{"compound": "antifluorite Na2Se", "space_group": "Fm-3m", "method": "DFT (r2SCAN)", "mean electron mass [m_e]": 0.26}
{"compound": "L12 ScPd3", "space_group": "Pm-3m, No. 221", "method": "DFT (LDA)", "elastic constant C44 [GPa]": 104.0, "Poisson's ratio (Hill average)": 0.319, "longitudinal speed of sound in a polycrystal [km/s]": 5.332, "transverse speed of sound in a polycrystal [km/s]": 2.750, "elastic Debye temperature [K]": 372.9}